{"formula": "Fe₂CrY₂CaC₆", "sg": "Amm2", "xc": "DFT (r2SCAN)", "maximum on-site magnetic moment [μB]": 1.97, "saturation magnetization [T]": 0.41, "spin polarization ratio at the Fermi energy (absolute value) [%]": 17, "min(E_non-FM) − E_FM [meV per magnetic atom]": 28}